CoSi in P213, cubic, suspended (110)-oriented film, 0.62 nm in thickness,, slab of 12 atomic layers with two silicon-terminated surfaces, each cleaved 0.58 Å above the subsurface Co/Si layer
functional: r2SCAN meta-GGA
remark: magnetic here, unlike the bulk, perhaps spuriously; functionals differ widely on its moments
electronic density of states at the Fermi energy, N(EF): 0.143 states/(eV atom)

NiAl in Pm-3m, free-standing 2.14 nm diameter [100] nanowire, 88 atoms per repeat, as Al44Ni44
functional: r2SCAN meta-GGA
electronic density of states at the Fermi energy, N(EF): 0.461 states/(eV atom)

Al2Lu in Fd-3m, cubic, disorder due to antisite defects, LRO parameter 0.76, ordered = 1, random = 0
functional: LDA on PBEsol geometries
electronic density of states at the Fermi energy, N(EF): 0.56 states/(eV atom)
E − E_perfect per atom: 0.147 eV per atom

Al3Li in Pm-3m, cubic, random distribution of lithium vacancies, Li-site fraction 23%, overall site fraction 5.8/100
functional: DFT (PBEsol)
electronic density of states at the Fermi energy, N(EF): 0.35 states/(eV atom)

NZr in Fm-3m, cubic, suspended (100)-oriented film, 1.83 nm in thickness,, 8 monolayers
functional: PBEsol on rescaled r²SCAN geometries
electronic density of states at the Fermi energy, N(EF): 0.307 states/(eV atom)

NiSi in Pnma, free-standing 1 nm diameter [010] nanowire, 22 atoms per repeat, as Ni11Si11
functional: r2SCAN meta-GGA
remark: another spin state competes
electronic density of states at the Fermi energy, N(EF): 0.505 states/(eV atom)

NbSi2 in P6222, hexagonal, suspended (0001)-oriented film, 0.66 nm in thickness,, 3 monolayers
functional: RPBE on rescaled r²SCAN geometries
electronic density of states at the Fermi energy, N(EF): 0.784 states/(eV atom)

Ir in Fm-3m, cubic, suspended (100)-oriented film, 0.39 nm in thickness,, 2 monolayers
functional: PBEsol + non-self-consistent spin-orbit coupling on rescaled r²SCAN geometries
remark: the relaxation wasn't fully converged; functionals differ widely on its moments
electronic density of states at the Fermi energy, N(EF): 1.81 states/(eV atom)

Cu in Fm-3m, cubic, O atoms randomly occupying interstitial sites, 5.8 defects per 100 lattice sites
functional: LDA on PBEsol geometries
electronic density of states at the Fermi energy, N(EF): 0.30 states/(eV atom)

RuAl in Pm-3m, free-standing 0.63 nm thick (110) film, 3 atomic layers
functional: r2SCAN meta-GGA
electronic density of states at the Fermi energy, N(EF): 0.775 states/(eV atom)

amorphous-phase Ti54B36N10, melt-and-quench method
functional: LDA on PBEsol geometries
remark: some light atoms bonded to each other; a learned potential made the glass
D(EF): 0.62 states/(eV atom)

Al3Ru2 in I4/mmm, tetragonal, O atoms randomly occupying interstitial sites, 3.0 defects per 100 lattice sites
functional: r²SCAN on PBEsol geometries
electronic density of states at the Fermi energy, N(EF): 0.24 states/(eV atom)